First-principles data

Formula  Space group  Case  Method  Remark  Result
gaseous Fe(allyl)  -  name: (allyl)iron  r2SCAN-D4//ωB97X-D3(BJ)  a ground state's spin is unsure  electronic energy of the quartet relative to the sextet 0.13 eV
Y–Gd co-doped polar o-phase HfO2 (Pca2_1) with Y on 6.25% and Gd on 6.25% of cation sites, compensated by vacancies on 3.12% of O sites  -  stress-free, one quasi-random Hf28Y2Gd2O62 cell, single domain, axis 1 the long one and 3 along the polarization as counted from fluorite  PBEsol  not checked against measurements  elastic constant C44 74 GPa; elastic constant C55 60 GPa; elastic constant C66 100 GPa
S monomer on Ni(111)  -  -  transition-state theory on RPBE  the same calculation in r2SCAN+rVV10 missed its lab check on barriers  rate per path of hopping in the easiest direction (25 °C) 1.7e+08 s⁻¹; rate per path of hopping in the easiest direction (100 °C) 1.3e+09 s⁻¹; rate per path of hopping in the easiest direction (250 °C) 1.4e+10 s⁻¹; rate per path of hopping in the easiest direction (400 °C) 5.3e+10 s⁻¹
Ge dangling bond back-bonded to two Ge and one O near the Al2O3/Ge(001) interface  -  0.9 Å into the Ge from interface 1, the upper (001) face of Ge against Al2O3, total charge 0, reaction: Ge• + H2 → Ge-H + H  RPBE  one path at one site in one model; the released atom ends up bonded, not free; not checked against measurements  energy of the initial state relative to the neutral dangling bond alone and H2 in the gas 0.35 eV; energy of the transition state relative to the neutral dangling bond alone and H2 in the gas 0.98 eV; reaction energy from separated reactants to separated products 1.76 eV
amorphous In2O3  -  In atom (with a share of the trapped electrons; neighbours O at 2.08, 2.13, 2.17 and 2.59 Å; nearest metal In at 2.89 Å; 1.43 Å from the defect) at an O vacancy holding one H (charge -1; as H on metal; the missing O was bonded to 3 In; nearest metals In at 1.4 Å, In at 1.9 Å, In at 2.3 Å, In at 3.1 Å and In at 3.8 Å)  r2SCAN  not checked against measurements; a learned potential made the glass; metals trap two of the electrons, and in HSE06 such forms are almost never as stable as charge +1; without the cell's charged background, about 0.2 eV higher per unit of positive charge; with the core hole its sign may differ  initial-state In 1s binding-energy shift (relative to its element's mean in the defect-free film) 0.46 eV; initial-state In 1s binding-energy shift (relative to the same atom without the defect) 0.25 eV
polar orthorhombic (Pca21) HfO2 with In on 18.8% of the cation sites and compensating vacancies on 4.69% of the O sites  -  stress-free, one quasi-random Hf26In6O61 cell, single domain, axis 1 the long one and 3 along the polarization as counted from fluorite  r2SCAN  not checked against measurements; the polar phase is strongly distorted; functionals disagree widely  piezoelectric constant e33 0.05 C/m²
H-terminated Si0.5Ge0.5(100)-(2×1) (one H per dimer atom)  -  C atom (in C6H18HfN3; bonded to 3 H and N; one of 6 alike) of the adsorbed product of the step Si-H* + Hf(NMe2)4 → Si-Hf(NMe2)3* + HNMe2, coverage 0.82 per nm²  PBEsol ΔSCF on r2SCAN+rVV10 geometries  its lab check passed, but had no case like this; one random arrangement of the alloy; the product may have lower forms  core-level C 1s binding energy (from the vacuum level of the adsorbate-free surface, calibrated to one measured line) 290.76 eV
amorphous In-Ga-Zn oxide (In:Ga:Zn = 5:1:3)  -  O atom (neighbours Zn at 1.96 Å (which has 3 O), In at 2.10 Å (6 O), Zn at 2.10 Å (5 O), In at 2.21 Å (5 O); 3.01 Å from the defect) at an O vacancy (charge +1; the missing O was bonded to 2 In and 2 Zn; nearest metals Zn at 1.7 Å, In at 2.1 Å, In at 2.2 Å, Zn at 2.9 Å and Zn at 3.4 Å)  LAK on r2SCAN geometries  a learned potential made the glass; the structure isn't a minimum in HSE06; it may ionize in a larger cell; this form is never the stable one in HSE06  net s spin on the atom (in its PAW sphere) 0.005 electrons; net p spin on the atom (in its PAW sphere) 0.040 electrons
Cu(111) surface carrying 9.1 adsorbed sulfur atoms per nm², with no termination before adsorption  -  reaction S(g) → S(surface), 0.66 nm² cell  rev-vdW-DF2//r2SCAN+rVV10  r2SCAN+rVV10 missed its lab check; a rebuilt layer, which a real surface needn't reach  mean reaction energy (from zero up to this coverage) -4.11 eV
[Co(H2O)6]²⁺ + CO3²⁻ = [Co(CO3)(H2O)4] + 2 H2O (aqueous)  -  ligand, in any protonation state: carbonate  PBE0-D3(BJ)/SMD//B3LYP-D4 with no outer waters  the same calculation in ωB97M-V/SMD missed its lab check; the method's mean absolute error on like measurements is 8.8 log units  log10 of the binding constant at 25 °C 16.7
amorphous SiO2 surface with OH at an areal density of 4.1 nm⁻²  -  C atom (in a molecule with no bond to the surface; bonded to H, 2 C and Ru; one of 10 alike) of intact adsorbed RuCp2, coverage 0.69 per nm²  r2SCAN ΔSCF on r2SCAN+rVV10 geometries  its lab check passed, but had no case like this; one small patch, and a learned potential made the glass; the surface is metastable, as it has a lower form  core-level C 1s binding energy (from the vacuum level of the adsorbate-free surface, calibrated to one measured line) 290.28 eV
La-doped layered hexagonal Al0.67Sc0.33N (12.5% of cation sites, layers held flat)  -  stress-free, one quasi-random Al26Sc16La6N48 cell  r2SCAN+rVV10  -  mean Bader charge of Al 2.49 e; mean Bader charge of Sc 1.88 e; mean Bader charge of La 1.78 e; mean Bader charge of N -2.20 e
CF2CH2OH + F⁺ + 2e⁻ channel in the electron ionization of gas-phase CF3CH2OH  -  parent molecule: 2,2,2-trifluoroethanol  r2SCAN-D4//ωB97X-D3(BJ)  -  thermochemical threshold energy at 0 K 22.79 eV
cleavage of the Si–O bond in Si(OSiH3)2(CH3)-OSiH3, a molecular model of low-k organosilicate glass, by aqueous HF  -  3 further explicit waters, etchant at 1 mol/L, associative path  LC-ωPBE-D3(BJ)/SMD//B3LYP-D4  this method missed its lab check  Gibbs energy of the reactant complex relative to the separated reactants (25 °C) 31.0 kJ/mol; Gibbs energy of the first transition state relative to the separated reactants (Si-F forms and 2 H transfers, 25 °C) 73.7 kJ/mol; Gibbs energy of the intermediate relative to the separated reactants (adduct, 25 °C) 72.5 kJ/mol; Gibbs energy of the product complex relative to the separated reactants (25 °C) 26.2 kJ/mol
c-silicon  -  Rh at a substitutional site, charge 0, spin 1/2, about C3v symmetry, nucleus: Si with 4 Si at 2.35 to 2.36 Å, 6.06 Å from the atom with the most spin, mean of 3 alike  HSE06  sensitive to the k-mesh; the isotropic part lacks core polarization  principal ²⁹Si hyperfine value (smallest in size) -28.6 MHz; principal ²⁹Si hyperfine value (middle in size) -29.6 MHz; principal ²⁹Si hyperfine value (largest in size) -44.1 MHz
P42/nmc tetragonal Hf0.5Zr0.5O2, Be on 3.12% of cation sites, compensating O vacancies on 1.56% of O sites  -  clamped to the polar phase's (111) plane at 0% biaxial strain, in its own lowest orientation, one quasi-random Zr16Hf15BeO63 cell  r2SCAN  the same calculation in r2SCAN+rVV10 missed its lab check; the tetragonal cell is distorted, and is tetragonal only on average  mean static permittivity (at fixed strain) 60.0; static permittivity normal to the film (at fixed strain, with its fourfold axis at about 55° to the film's normal) 43.2; lowest principal static permittivity (at fixed strain) 20.3; middle principal static permittivity (at fixed strain) 49.1; highest principal static permittivity (at fixed strain) 110.5
gaseous RuO  -  name: ruthenium monoxide  binary-encounter-Bethe (BEB) theory on Hartree-Fock orbitals with an ωB97M-V threshold  not checked against measurements; Hartree-Fock's electronic state may differ from DFT's  total electron-impact ionization cross section at 70 eV 6.85 Å²; total electron-impact ionization cross section at 100 eV 6.82 Å²; total electron-impact ionization cross section at 200 eV 5.70 Å²; total electron-impact ionization cross section at 500 eV 3.52 Å²; total electron-impact ionization cross section at 1000 eV 2.18 Å²
Al2O3 on (0001) GaN  -  O atom (bonded to 3 Al at 1.72 to 1.85 Å; 4.4 Å from the defect's centre; 5.1 Å into the amorphous Al2O3 from the interface at the Ga face (0001) of GaN) at an O vacancy (charge +2; 3.6 Å into the amorphous Al2O3 from the interface at the Ga face (0001) of GaN) in a stack  HSE06  one small model of the interface; the glass has partly ordered; includes a wider rearrangement of the stack  intrinsic-atomic-orbital (IAO) charge of O (ground state) -0.92 e
reaction MnOBr2⁺(g, rearranged) → MnBr2(g) + O⁺(g)  -  -  ωB97M-V//ωB97X-D3(BJ)  not checked against measurements; the double hybrid and the other functionals disagree  dissociation energy at 0 K 6.21 eV
Cd2Lu  P6/mmm, #191  (10-11) top surface, current along [-12-10], single crystal with fully diffuse surfaces  PBEsol + a Boltzmann size-effect model  not checked against measurements; its bulk resistivity comes from a calculation that missed its lab check; the phonons aren't converged; the lattice has imaginary phonons at 295 K in one or more functionals  square-wire resistivity at 295 K (5 nm wide) 38.9 μΩ cm; square-wire resistivity at 295 K (10 nm wide) 28.5 μΩ cm; square-wire resistivity at 295 K (20 nm wide) 23.1 μΩ cm
NiCl(AsH3) + Cl⁺ + 2e⁻ channel in the electron ionization of gas-phase NiCl2(AsH3)  -  -  CCSD(T)//ωB97X-D3(BJ)  not checked against measurements  thermochemical threshold energy at 0 K 15.77 eV
gaseous Al(MeCp)⁺  -  doublet, cation of: (methylcyclopentadienyl)aluminium  ωB97X-D3(BJ)  -  zero-point energy 3.087 eV
gaseous Co(SiCl3)  -  name: (trichlorosilyl)cobalt  ωB97M-V//ωB97X-D3(BJ)  a ground state's spin is unsure  change in the cation's energy on relaxing from the neutral's geometry (the cation is rearranged) -0.56 eV
bare a-Al2O3  -  full inhibitor layer of aniline (bound by aniline → C6H6N* + H*), 1.11 nm² cell, 2.7 molecules per nm²  HSE06-D3(BJ)//r2SCAN+rVV10  r2SCAN+rVV10 missed its lab check on layers' densities and losses; one patch of a glass that a learned potential made  mean reaction energy per molecule -1.60 eV; reaction energy of putting back the most weakly held molecule -1.41 eV